Within ωB97M-V//r2SCAN+rVV10, the reaction ZrH3* + F* → ZrH3F(g) at the added Zr atom (originally bonded to 6 F) on β-ZrF4(100) decorated with a single ZrF4 unit (1.54 nm² cell) (remark: not checked against measurements) is found to have a desorption energy of the volatile etch product of 2.72 eV.
Within r2SCAN+rVV10, the reaction Hf(PMe3)* + 4 F* → Hf vacancy + HfF4(PMe3)(g) at a top Hf atom (originally bonded to 6 F) on amorphous-state HfOF2 (1.39 nm² cell) (remark: not checked against measurements; one site of one small amorphous model) is found to have a desorption energy of the volatile etch product of 3.26 eV.
The reaction ZrH* + 3 F* → Zr vacancy + ZrHF3(g) at a top Zr atom (originally bonded to 6 F; already out on the surface, 6.4 Å from its lattice site) on fluorinated m-ZrO2(-111) with 18.0 F/nm² (in a rebuilt form of the surface, 1.33 nm² cell) was studied in rev-vdW-DF2//r2SCAN+rVV10 (remark: not checked against measurements; includes a rearrangement of the surface; the surface has many rebuilt forms, and lower ones may exist; the surface is metastable, as it has a lower form), where its desorption energy of the volatile etch product equals 1.91 eV.
The reaction La(CF3COO)* + 2 Cl* → La vacancy + LaCl2(CF3COO)(g) at a top La atom (originally bonded to 8 Cl) on LaCl3(10-10) (1.96 nm² cell) was studied in RPBE//r2SCAN+rVV10 (remark: not checked against measurements), where its desorption energy of the volatile etch product equals 2.21 eV.
Within ωB97M-V//r2SCAN+rVV10, the reaction GaCl3(N2H4)* + 3 H* (on O) → Ga vacancy holding 3 H + GaCl3(N2H4)(g) at a top Ga atom (originally bonded to 3 O) on clean β-Ga2O3(010) surface (1.37 nm² cell) (remark: not checked against measurements; a state may be metastable; the surface is metastable, as it has a lower form) is found to have a desorption energy of the volatile etch product of 3.79 eV.
Within r2SCAN+rVV10, the reaction Al(acnac)* + 2 F* → AlF2(acnac)(g) (acnac = 4-iminopent-2-en-2-olate) at the added Al atom (originally bonded to 5 F) on α-AlF3(01-12) with one added AlF3 unit (1.92 nm² cell) (remark: not checked against measurements; a state may be metastable) is found to have a desorption energy of the volatile etch product of 2.93 eV.
Within HSE06-D3(BJ)//r2SCAN+rVV10, the reaction Al(SCH3)* + 2 F* → Al vacancy + AlF2(SCH3)(g) at a top Al atom (originally bonded to 3 O and 3 F) on fluorinated α-Al2O3(0001) with 15.3×10¹⁴ F/cm² (1.37 nm² cell) (remark: not checked against measurements) is found to have a desorption energy of the volatile etch product of 3.87 eV.
Within ωB97M-V//r2SCAN+rVV10, the reaction Cu(THF)* + Cl* → Cu vacancy + CuCl(THF)(g) at a top Cu atom (originally bonded to 3 Cl) on CuCl(110) (1.60 nm² cell) (remark: not checked against measurements; the whole slab distorted, so it may not be the real surface) is found to have a desorption energy of the volatile etch product of 2.25 eV.